Q: What does r2SCAN ΔSCF on r2SCAN+rVV10 geometries give for a surface Ru atom (bonded to 9 Ru, and to Pt of the adsorbate; level with the adsorbate-free surface's top heavy atom; one of 3 alike) beside intact adsorbed Pt(MeCp)Me3 on bare Ru(0001) (coverage 0.99 per nm²) (remark: its lab check passed, but had no case like this; partly dissociated, with a bond stretched by over 18%; at best metastable, as a reacted form is lower)?
A: The core-level Ru 3d5/2 binding energy (from the Fermi level, calibrated to one measured line) is 279.69 eV, the core-level Ru 3d5/2 binding-energy shift (relative to the substrate's own line) is -0.30 eV, the initial-state part of the Ru 3d5/2 shift (relative to the substrate's own line) is -0.24 eV and the final-state (screening) part of the Ru 3d5/2 shift (relative to the substrate's own line) is -0.06 eV.

Q: What does LAK on r2SCAN geometries give for tin-doped GaSb (F-43m) with a dopant concentration of 2.7×10²⁰ atoms/cm³ (1.56% of the gallium replaced) (periodic array of neutral dopants, at the undoped r2SCAN+rVV10 lattice, no spin-orbit coupling) (remark: not checked against measurements)?
A: The energy of the conduction valley at L relative to the band edge (undoped host) is 0.129 eV, the change on doping in the energy of the conduction valley at L relative to the band edge is 0.014 eV, the energy of the conduction valley at 0.81 of the way from Γ to X relative to the band edge (undoped host) is 0.464 eV and the change on doping in the energy of the conduction valley at 0.81 of the way from Γ to X relative to the band edge is -0.002 eV.

Q: What does r2SCAN give for B incorporated on the Mg sublattice complexed with a missing O atom in magnesium monoxide [Fm-3m] (charge +2, Cs symmetry, local vibrational mode: the 3rd highest of 4, mostly of atoms other than the defect's B) (remark: its lab check passed, but had no case like this)?
A: The isotope shift of the harmonic wavenumber (¹⁰B in place of ¹¹B at the defect's B) is 1.2 cm-1.

Task: estimate the DD-PBE0 on HSE06 geometries result for a Si-on-Hf antisite complexed with Ti incorporated on the Hf sublattice in hafnon (hafnium(IV) silicate) (charge -1, spin 1/2, about Cs symmetry).
Answer: net spin on all the Hf atoms 0.00 electrons, net spin on all the O atoms 0.07 electrons, net spin on all the Si atoms 0.00 electrons and net spin on all the Ti atoms 0.92 electrons

Task: estimate the r2SCAN on HSE06 geometries result for Be incorporated on the Ga sublattice complexed with Li in an interstitial position in monoclinic gallium sesquioxide (charge +1, spin 1/2, on the Ga site with 4 O at a mean 1.84 Å, about Cs symmetry, nucleus: O with 1 Li at 1.97 Å and 2 Ga at 2.07 to 2.08 Å, with the most spin).
Answer: quadrupole coupling eQVzz/h of ¹⁷O -13.1 MHz and net spin on the atom (in its Voronoi cell) 0.760 electrons

Task: estimate the LAK on r2SCAN geometries result for an O atom (bonded to 2 In and 2 Zn; 3.29 Å from the defect) at interstitial H (charge +1; as a hydroxyl; nearest metals In at 2.5 Å, In at 2.7 Å, In at 2.8 Å, Zn at 2.9 Å and Zn at 3.1 Å) in non-crystalline In–Ga–Zn oxide with [In]:[Ga]:[Zn] = 2:1:3 (remark: such values missed their lab check; a learned potential made the glass).
Answer: quadrupole coupling C_Q of ¹⁷O -2.60 MHz

Q: What does LAK with a full core hole on r2SCAN geometries give for an O atom (neighbours Ga at 1.85 Å (which has 4 O), In at 2.10 Å (4 O), In at 2.49 Å (6 O)) in non-crystalline In–Ga–Zn oxide with [In]:[Ga]:[Zn] = 4:1:1 (defect-free, quenched sample 7, 1 eV broadening, energy scale calibrated to ZnO's measured peak) (remark: not checked against measurements; a learned potential made the glass)?
A: The peak cross-section of the O K-edge absorption (1st of 3 peaks) is 1.12 Mb, the peak cross-section of the O K-edge absorption (2nd of 3 peaks) is 0.47 Mb and the peak cross-section of the O K-edge absorption (3rd of 3 peaks) is 0.35 Mb.

Task: estimate the HSE06 on r2SCAN geometries result for an O atom (bonded to 4 Zn; 3.18 Å from the defect) at an O vacancy holding one H (charge +1; as H on metal; the missing O was bonded to 1 Ga and 2 Zn; nearest metals Ga at 1.8 Å, Zn at 1.9 Å, Zn at 2.6 Å, Zn at 3.4 Å and Ga at 3.4 Å) in a-GaZnO (Ga:Zn = 1:2) (remark: such values missed their lab check; a learned potential made the glass).
Answer: quadrupole coupling C_Q of ¹⁷O 2.35 MHz

Task: estimate the rev-vdW-DF2 result for H2O on Mo(110) precovered with 1.7 ethylbenzene molecules per nm² (1.75 nm² cell, PhEt: ethylbenzene) (remark: the search may have missed a lower arrangement of the layer).
Answer: net Bader charge on the adsorbate -0.08 e, work function change on adsorption -0.03 eV and highest harmonic wavenumber of the adsorbate 3434 cm-1

Task: estimate the LAK on r2SCAN geometries result for a Zn atom (bonded to 4 O; 3.40 Å from the defect) at an O vacancy holding one H (charge -1; as H on metal; the missing O was bonded to 3 Zn; nearest metals Zn at 1.7 Å, Zn at 1.7 Å, Zn at 2.8 Å, Zn at 3.1 Å and In at 3.1 Å) in a-InZnO (In:Zn = 1:2) (remark: such values missed their lab check; a learned potential made the glass; it may ionize in a larger cell; metals trap two of the electrons, and in HSE06 such forms are almost never as stable as charge +1; includes a lasting rearrangement of the glass; the sign means little, as η is near 1).
Answer: quadrupole coupling C_Q of ⁶⁷Zn -14.2 MHz

Q: What does RPBE on r2SCAN geometries give for Co impurity in tantalum(III) nitride [P-62m] (rich limits set by the pure elements or spontaneous vacancies, ignoring other compounds) (remark: the same calculation in r2SCAN missed its lab check; may not be converged with the cell's size; this route is in doubt)?
A: The equilibrium activation energy of diffusion by Ta vacancies, from its most stable site (Ta-rich) is 5.47 eV and the equilibrium activation energy of diffusion by Ta vacancies, from its most stable site (N-rich) is 3.50 eV.

Task: estimate the transition-state theory on r2SCAN+rVV10 with PBEsol's prefactor result for a single tin adatom at the B-type step edge, with its triangular microfacet, on rhodium (111) (remark: this method missed its lab check on barriers; the slab's magnetism may be an artefact).
Answer: rate per path of hopping on the terrace (25 °C) 5.2e+09 s⁻¹, rate per path of hopping on the terrace (100 °C) 1.6e+10 s⁻¹ and rate per path of hopping on the terrace (250 °C) 6e+10 s⁻¹

Task: estimate the HSE06 on r2SCAN geometries result for an O atom (bonded to 1 In, 1 Ga and 2 Zn at 1.87 to 2.12 Å) in non-crystalline In–Ga–Zn oxide with [In]:[Ga]:[Zn] = 3:1:1 (defect-free, quenched sample 5) (remark: such values missed their lab check; a learned potential made the glass).
Answer: quadrupole coupling C_Q of ¹⁷O -2.13 MHz

Q: What does PBEsol give for the band of the O-H stretch of hydrogen-bonded OH bonded to Ga and In (one mode per cell) at the reacting site before the step O-SiH3* + H2O → O-SiH2(OH)* + H2 (earlier: SiH3(NiPr2) binds at O-H and loses NiPr2 as HNiPr2) on amorphous InGaZnO4 with a surface OH density of 6.9 nm⁻² (1.2 nm² cell) (remark: such values missed their lab check in r2SCAN+rVV10; one small patch, and a learned potential made the glass)?
A: The harmonic wavenumber is 3139 cm-1.

Q: What does r2SCAN ΔSCF give for an O atom (of a hydroxyl; neighbours Ga at 1.89 Å (which has 4 O), Ga at 1.97 Å (5 O); H at 0.984 Å; 0.98 Å from the defect) at interstitial H (charge +1; as a hydroxyl; nearest metals Ga at 2.3 Å, Ga at 2.4 Å, In at 2.8 Å, Ga at 2.9 Å and In at 3.0 Å) in non-crystalline In–Ga–Zn oxide with [In]:[Ga]:[Zn] = 1:2:1 (remark: a learned potential made the glass; includes a lasting rearrangement of the glass; without the cell's charged background, about 0.2 eV higher per unit of positive charge)?
A: The core-level O 1s binding-energy shift (relative to its element's mean in the defect-free film) is 2.03 eV.

Task: estimate the HSE06 ΔSCF on r2SCAN+rVV10 geometries result for a surface O atom (bonded to Si, and to Mn of the adsorbate; accepting an H bond from O; 0.4 Å below the adsorbate-free surface's top heavy atom) beside the adsorbed product of the step O-H* + MnCp2 → O-Mn(C5H5)* + CpH on hydroxylated α-cristobalite SiO2(101) (single silanols, 4.9 OH/nm²) (coverage 0.61 per nm²) (remark: its lab check passed, but had no case like this; the product may have lower forms).
Answer: core-level O 1s binding energy (from the vacuum level of the adsorbate-free surface, calibrated to one measured line) 536.16 eV and core-level O 1s binding-energy shift (relative to the substrate's own line) -1.79 eV

Q: What does rev-vdW-DF2//r2SCAN+rVV10 give for the removal of one surface atom as AlBr3(g) on initially pristine α-Al2O3(1-102) with HBr adsorbed at 8.2 nm⁻² (1.22 nm² cell) (remark: not checked against measurements; a rebuilt layer, which a real surface needn't reach; an upper bound)?
A: The removal energy (at the easiest site found, with any ligands taken from the surface) is 1.45 eV.

Task: estimate the r2SCAN result for an O atom (neighbours Ga at 1.83 Å (which has 4 O), Zn at 1.99 Å (4 O), In at 2.08 Å (3 O); 3.24 Å from the defect) at an O vacancy holding one H (charge 0; as H on metal; the missing O was bonded to 1 Ga and 2 Zn; nearest metals Ga at 1.9 Å, Zn at 2.0 Å, Zn at 2.3 Å, In at 2.8 Å and Zn at 3.5 Å) in non-crystalline In–Ga–Zn oxide with [In]:[Ga]:[Zn] = 1:1:4 (remark: a learned potential made the glass; it may ionize in a larger cell; this form is never the stable one in HSE06).
Answer: net s spin on the atom (in its PAW sphere) 0.008 electrons and net p spin on the atom (in its PAW sphere) 0.061 electrons

Q: What does optB88-vdW//rev-vdW-DF2 give for Mo((CH3)3CN)2(N(CH3)2)2 adsorbed on Si-terminated tetragonal MoSi2(112) precovered with 3.6 I per nm² (1.65 nm² cell) (remark: the same calculation in rev-vdW-DF2 missed its lab check on clean surfaces; it binds differently on the clean surface)?
A: The change in adsorption energy from the clean surface (positive if weaker) is 0.40 eV.

Q: What does r2SCAN+rVV10 on rev-vdW-DF2 geometries give for an ordered monolayer of the carboxylic acid C12H22O2 (R-COOH → RCOO* + H*, R = undec-10-enyl, H* on a surface anion) on pristine GaN(10-10) (4.06 molecules per nm², 2 per cell) (remark: this kind of calculation missed its lab check; such changes were mostly too negative)?
A: The change in work function on coating (the step in the vacuum level, with no band bending) is -0.66 eV.

Q: What does RPBE//rev-vdW-DF2 give for the reaction Al(CH3)3* → Al(CH3)2* + CH3* on Al/Sc-terminated Al3Sc(111) precovered with 2.5 Me-amd per nm² (2.03 nm² cell, Me-amd: N,N'-dimethylacetamidinate) (remark: the barrier may be too high, as the path starts above the reactants' lowest state; the surface itself rearranges; the layer rearranges into a higher form than its reference, and a lower one may exist; the clean surface's cell may differ in width; the top lies below the separated reactants or products)?
A: The energy of the transition state less that on the clean surface, both relative to the gas is 0.65 eV.

Task: estimate the HSE06-D3(BJ) on r2SCAN+rVV10 geometries result for a bilayer of BiTeCl (Te-Bi-Cl from the bottom) in AbC BcA stacking (sites lettered from the bottom, anions in capitals) (remark: not checked against measurements).
Answer: electrostatic potential step (vacuum above minus below) -2018.0 mV

Q: What does ωB97X-D3(BJ) give for the gas-phase silylation Mo(N(CH3)2)4 + Si2H6 → Mo(N(CH3)2)3(SiH3) + SiH3N(CH3)2 (remark: a ground state's spin is unsure)?
A: The reaction entropy at 298 K and 1 bar is 53.6 J/(mol K) and the zero-point contribution to the reaction enthalpy is 0.4 kJ/mol.

Task: estimate the r2SCAN+rVV10 result for a 6-layer stack of BN in Ab Ca Ab Bc Ca Ab stacking (sites lettered from the bottom, anions in capitals) (remark: not checked against measurements).
Answer: mean electrostatic potential at layer 2's atoms minus layer 1's (from the bottom) -90.3 mV, electron transfer upward from layer 1 to layer 2 2.99 ×10¹² cm⁻², mean electrostatic potential at layer 3's atoms minus layer 2's (from the bottom) 123.1 mV, electron transfer upward from layer 2 to layer 3 -3.27 ×10¹² cm⁻², mean electrostatic potential at layer 4's atoms minus layer 3's (from the bottom) 125.2 mV and electron transfer upward from layer 3 to layer 4 -3.23 ×10¹² cm⁻²